[LDA on r2SCAN+rVV10 geometries] free-standing ZrO₂ slab (parent phase: polar orthorhombic Pca21, orientation: (111), cation layers: 5), polar axis c, with 6 H2O taken up on each face per 46 Å² cell (remark: not checked against measurements): parent-crystal ΔE vs. bulk monoclinic (P21/c) = 40.1 meV per cation
[LC-ωPBE-D3(BJ)/SMD//B3LYP-D4 with no outer waters and a literature proton hydration energy] the aqueous half-reaction [Cu(C2H8N2)(H2O)3]²⁺ + e⁻ ⇌ [Cu(C2H8N2)(H2O)]⁺ + 2 H2O, ligand, in any protonation state: ethylenediamine (remark: the same calculation in ωB97M-V/SMD missed its lab check; the method's mean absolute error on like measurements is 0.44 V): standard potential E° vs. SHE = 0.34 V
[transition-state theory on rev-vdW-DF2//r2SCAN+rVV10] H-covered Ge(001)-2×1, reaction GaCl3(g) + H* → GaCl2* + HCl(g) (exchange with a surface group; the two bonds swap partners) at a surface Ge atom, 2.56 nm² cell (remark: not checked against measurements; a lower path may exist): log10 of the gas-surface reaction rate in s⁻¹ per free site at a reactant gas pressure of 1 Torr and 300 °C = -0.8, log10 of the gas-surface reaction rate in s⁻¹ per free site at a reactant gas pressure of 1 Torr and 400 °C = -0.3, log10 of the gas-surface reaction rate in s⁻¹ per free site at a reactant gas pressure of 1 Torr and 500 °C = 0.0, log10 of the rate coefficient in s⁻¹ for crossing the barrier out of the adsorbed state at 300 °C = 4.6, log10 of the rate coefficient in s⁻¹ for crossing the barrier out of the adsorbed state at 400 °C = 5.9, log10 of the rate coefficient in s⁻¹ for crossing the barrier out of the adsorbed state at 500 °C = 6.8
[r2SCAN-D4//rev-vdW-DF2] sublimation of Mo₂O₂Cl₈, molecular crystal, space group P-1, 1 formula unit per primitive cell (remark: the same calculation in rev-vdW-DF2 missed its lab check on differences between like compounds): static sublimation energy without vibrational contributions = 98.3 kJ mol⁻¹, Δ_subH at 298 K = 93.4 kJ mol⁻¹, ΔE_disp (D4 part of the static sublimation energy) = 66.9 kJ mol⁻¹
[r²SCAN] P_W substitutional defect at the (112) symmetric [1-10]-tilt grain boundary in C11b WSi₂, one solute atom per 0.82 nm² (remark: not checked against measurements): Rice-Wang change in work of separation per solute atom, solute at its most stable site on either fracture surface (negative if embrittling) = -2.07 eV, change in ideal work of separation per area, solute in its most stable free-surface site on either side = -0.40 J/m^2, E_seg^FS (substitutional in bulk WSi₂ → lowest-energy site on either fracture surface, negative = bound) = -4.64 eV
[transition-state theory on r2SCAN+rVV10 (no better than guessing on published processes)] bare TiN(100) versus amorphous SiO₂ with 4.1 OH per nm², initial uptake of (1-ethyl-1,4-cyclohexadiene)(ethylbenzene)ruthenium after the inhibitor ethanol (100 Pa; a layer with a one-molecule gap in each cell wherever it stays), precursor at 10 Pa (remark: this method missed its lab check on sticking probabilities; first steps on ideal surfaces, not a film's selectivity; one patch of a glass that a learned potential made; the limits are for a further step that takes 1 s or no time; the reference surface relaxed to a lower form; the slab has a lower form; this approach missed its lab check on selectivity; uptake on SiO2 is rough; uptake on TiN(100) may be too low): lower limit of log10(uptake rate on TiN(100) / uptake rate on SiO₂) at 150 °C = -45.9, lower limit of log10(uptake rate on TiN(100) / uptake rate on SiO₂) at 250 °C = -37.9, lower limit of log10(uptake rate on TiN(100) / uptake rate on SiO₂) at 350 °C = -31.9, upper limit of the common logarithm of the ratio of the uptake rate on the (100) surface of TiN to that on SiO₂ at 150 °C = -41.5, upper limit of the common logarithm of the ratio of the uptake rate on the (100) surface of TiN to that on SiO₂ at 250 °C = -30.7, upper limit of the common logarithm of the ratio of the uptake rate on the (100) surface of TiN to that on SiO₂ at 350 °C = -24.3
[r²SCAN] 2H-WSe₂, complex formed by a vacancy on the tungsten sublattice and interstitial hydrogen, 2H polytype, at the measured lattice, charge -1, C2v symmetry, local vibrational mode: the highest of 3, an asymmetric W-H-W stretch (remark: the ground state's spin is unsure; may depend on the cell's size and k-points): proportion of the vibrational mode's kinetic energy localised on the hydrogen of the defect = 1, angle of the mode eigenvector to the crystallographic c axis at the defect's hydrogen atom = 90 degrees
[rev-vdW-DF2] amorphous SiO₂ with a surface OH density of 4.1 nm⁻², band of the antisymmetric Si-C stretch of CH3 bonded to Si (mixed with the skeletal bend at Si bonded to two C and two O; rock of CH3 bonded to Si; one mode per cell) at the reacting site after the step O-H* + O-SiMe2(NMe2)* → (O)2SiMe2* + HNMe2 (earlier: SiMe2(NMe2)2 binds at O-H and loses NMe2 as HNMe2), 1.5 nm² cell (remark: one small patch, and a learned potential made the glass; the product may have lower forms): average interatomic distance in the bonds that stretch = 1.855 Å
[r2SCAN+rVV10] monoclinic P21/c Hf₀.₇₅Zr₀.₂₅O₂ with 3.12% cation-site Sr doping and 1.56% of O sites vacant for charge compensation, stress-free, one quasi-random Hf23Zr8SrO63 cell: CN_eff(O) = 3.4, mean bond length around O = 2.131 Å
[scalar-relativistic MP2] P–Zn pair (neutral atoms, isolated), lowest electronic state found, classical scattering by the repulsive part of the potential, by centre-of-mass energy (remark: not checked against measurements): transport cross-section σ_tr at E = 100 eV = 3.02 Å², transport cross-section σ_tr at E = 300 eV = 1.79 Å², transport cross-section σ_tr at E = 1000 eV = 0.932 Å², transport cross-section σ_tr at E = 3000 eV = 0.436 Å²
[HSE06 on r2SCAN geometries] amorphous InGaZnO₄ with a low mass density of 4.75 g cm⁻³, O atom (bonded to 2 In and 1 Ga; 3.16 Å from the defect) at an O vacancy (charge +2; the missing O was bonded to 2 In and 1 Zn; nearest metals In at 2.5 Å, Zn at 2.6 Å, In at 2.7 Å, Ga at 3.3 Å and Ga at 3.6 Å) (remark: such values missed their lab check; a learned potential made the glass; the structure isn't a minimum in HSE06; includes a lasting rearrangement of the glass): ¹⁷O quadrupole coupling constant (C_Q) = 5.62 MHz
[HSE06 (partly with r2SCAN force constants) + T-matrix and Boltzmann transport] AlAs, interstitial copper, charge +1, no free-carrier scattering, 1e20 defects/cm³ (remark: the same calculation in r2SCAN missed its lab check on dopants that give free carriers; the defect's scattering is probably a little low): loss of lattice thermal conductivity (LTC) at 300 K = 66 %, additional thermal resistivity at 300 K = 19 m K/kW
[ωB97M-V without VV10//ωB97X-D3(BJ)] gaseous MnBr(CO)5, name: bromopentacarbonylmanganese: molecular dipole moment = 3.63 D
[HSE06] cubic LiPd₂Sn (Fm-3m) (remark: not checked against measurements; the lattice has imaginary phonons at 295 K in one or more functionals): specific Sharvin conductance, (001) plane = 0.903 ×10¹⁵ S/m², specific Sharvin conductance, (110) plane = 0.894 ×10¹⁵ S/m², specific Sharvin conductance, (111) plane = 0.915 ×10¹⁵ S/m², average Sharvin conductance per unit area over all plane orientations = 0.903 ×10¹⁵ S/m²
[rev-vdW-DF2] bare rutile TiO2(110), ordered monolayer of the phosphonic acid C8H19O3P (R-PO(OH)2 → RPO3H* + H*, R = octyl, H* on a surface anion) (remark: this kind of calculation missed its lab check; sensitive to the slab's thickness; at one density or more, not every molecule is bonded to the surface; at one density or more, protons moved, so the layer isn't quite the equation's product): grafting density giving the lowest per-molecule energy (of 2.61, 3.49 and 5.23) = 2.61 molecules/nm²
[r2SCAN+rVV10] Si(001)-2×1 surface with a single subsurface C atom beneath the reactive site, otherwise clean, reaction SiH2Cl* → SiH2* + Cl* (decomposition of an adsorbed fragment; the group's Cl moves to a surface Si atom that is two bonds from its site, and its Si atom bonds to a surface Si atom that is two bonds from its site) at the two atoms of one dimer (Si-SiH2Cl and Si-Cl), 2.36 nm² cell (remark: not checked against measurements; a state with two lone dangling bonds may have a lower, spin-polarized form; other bonds change too): E_rxn = 0.00 eV
[ωB97M-V without VV10//ωB97X-D3(BJ)] gaseous La(OH)2, name: dihydroxolanthanum (remark: not checked against measurements): isotropic static electronic polarizability = 25.7 Å3
[r2SCAN+rVV10] a free-standing (01-11) film of 6 cation layers cut from hexagonal (P-3m1) La2O3, indexed on a 3.9 × 3.9 × 6.1 Å cell, 2×1 cell, with 1 H2O taken up on each face per 55 Å² cell (remark: not checked against measurements): average cation Bader charge in cation layer 1 from the surface (averaged over both surfaces) = 2.09 e, average cation Bader charge in cation layer 2 from the surface (averaged over both surfaces) = 2.08 e, average cation Bader charge in cation layer 3 from the surface (averaged over both surfaces) = 2.08 e
[HSE06 on r2SCAN geometries] cubic GaAs (F-43m), As PKA, bonded to 4 Ga, 144-atom cell at 0 K, kicked about 3° off [100], 52° from pointing at a bonded neighbour, on a line that passes 1.9 Å from the Ga atom 4.3 Å ahead, one trajectory after a recoil of 13.1 eV (remark: not checked against measurements): trajectory's peak potential energy above that of the defect-free crystal = 11.43 eV
[ωB97X-D3(BJ)] the product complex of the gas-phase ligand exchange TiBr4 + AlI3 → TiBr3I + AlBrI2, singlet: entropy minus the summed entropies of the isolated reactants, all at 1 bar and 298 K = -170.6 J/(mol K), r_Br–Al (extra reactant–reactant bond) = 2.38 Å, MBO of the extra Br–Al bond between the two reactants = 0.73, Σq_Hirshfeld (atoms of reactant 1) = 0.03 e
[r2SCAN+rVV10//rev-vdW-DF2] CH(a) + O(a) → OH(a) + C(a) step at the ruthenium (0001) surface (remark: not checked against measurements): ΔE_rxn (species adsorbed separately) = 0.77 eV
[r2SCAN with semicore states] amorphous oxide of In and Zn in the atomic ratio 1:1, Zn atom (bonded to 4 O at 1.93 to 2.10 Å), defect-free, quenched sample 1 (remark: such values missed their lab check; a learned potential made the glass): QCC C_Q for Zn-67 = 25.8 MHz
[HSE06] corundum (Al₂O₃), substitutional phosphorus impurity at the aluminum site, charge +2: on-site spring constant k_min of phosphorus in the most compliant direction = 36.5 eV/Å², P self-force constant in the principal direction of intermediate stiffness = 39.2 eV/Å², on-site spring constant k_max of phosphorus in the direction of greatest stiffness = 39.2 eV/Å²
[binary-encounter-Bethe (BEB) theory on Hartree-Fock orbitals with an ωB97M-V threshold] gaseous Pd(PF3), name: (trifluorophosphine)palladium (remark: not checked against measurements; Hartree-Fock's electronic state may differ from DFT's): ⟨σ_ion v⟩ for Maxwellian electrons at kT_e = 2 eV = 3e-16 m³/s, ⟨σ_ion v⟩ for Maxwellian electrons at kT_e = 3 eV = 2.2e-15 m³/s, ⟨σ_ion v⟩ for Maxwellian electrons at kT_e = 5 eV = 1.3e-14 m³/s, ⟨σ_ion v⟩ for Maxwellian electrons at kT_e = 10 eV = 6.6e-14 m³/s
[PBE0-D3(BJ)/SMD//B3LYP-D4 with 12 explicit outer waters] the aqueous equilibrium [SiO2(C2H3O2)(OH)]²⁻ + C2H4O2 + H2O ⇌ [Si(C2H3O2)2(OH)4]²⁻, ligand, in any protonation state: acetate (remark: not checked against measurements, and ωB97M-V/SMD's mean absolute error on binding constants is 1.8 log units): decimal logarithm of the equilibrium constant K at 25 °C = -5.8
[HSE06] monoclinic HfO₂ (P2₁/c), interstitial copper, in its lowest form at each charge (remark: not checked against measurements): defect relaxation volume in charge state +2 at E_F = E_VBM = 7.0 Å3, relaxation volume (charge state +2, electron reservoir at the CBM) = 7.1 Å3
[PBEsol] antipolar o-Hf₀.₅Zr₀.₅O₂ (Pbca) with 9.38% Cd cation substitution compensated by 4.69% vacancies on the O sublattice, stress-free, one quasi-random Zr15Hf14Cd3O61 cell (remark: not checked against measurements): minimum pseudocubic lattice parameter = 5.038 Å, intermediate pseudocubic lattice parameter = 5.108 Å, length of the longest pseudocubic cell edge = 5.193 Å
[r2SCAN-D4/SMD//B3LYP-D4] aq. H₂O₂ oxidation of GeH₂(SiH₃)-SiH₃ (Ge-Si bond, SiGe cluster model), 3 further explicit waters, etchant at 1 mol/L, multistep oxidation (remark: this method missed its lab check; the change with temperature is unreliable; ωB97M-V's barriers for Ge and SiGe are far above those from measured etch rates): log10(k_Eyring/s⁻¹) per bond at 80 °C with 1 mol/L etchant = -1.8
[r2SCAN+rVV10] Cd (single atom) / free-standing pristine 1L 1T-ZrS₂ (remark: not checked against measurements; may not be converged; assumes that the spin changes freely): energy barrier for passing through the monolayer from the landing site = 4.01 eV
[r2SCAN+rVV10//rev-vdW-DF2] reaction Ti(N(CH3)2)2N* → Ti(N(CH3)2)N* + N(CH3)2* on N/Ti-terminated TiN(100) (remark: this method puts whole depositions too far uphill): ΔE_rxn (species adsorbed separately) = 1.57 eV
[HSE06 on r2SCAN geometries] amorphous In-Ga-Zn oxide (In:Ga:Zn = 1:1:4), O atom (bonded to 3 In and 1 Zn; 3.50 Å from the defect) at interstitial H (charge -1; as H on metal; nearest metals Zn at 1.7 Å, In at 2.0 Å, Zn at 2.4 Å, Zn at 3.1 Å and Ga at 3.3 Å) (remark: such values missed their lab check; a learned potential made the glass; usually not the lowest form at this charge): ¹⁷O quadrupole coupling constant (C_Q) = 2.57 MHz
[r2SCAN on r2SCAN+rVV10 geometries] a-Si:H supercell of composition H₁₂Si₁₀₈ (hydrogen atomic fraction 10%), reaction Si-Si + HF → Si-F + H-Si of one molecule with one Si-Si bond, at one 2.45 Å bond picked for a low transition state, with the attacked Si bonded to 4 Si, and the leaving Si to 4 Si at angles of 102°, 114° and 118° to the bond (remark: not checked against measurements; a learned potential made the glass; some cells of the glass have a lower form): pre-reaction complex (PRC) formation energy from the free gas molecule and the empty glass host = -0.08 eV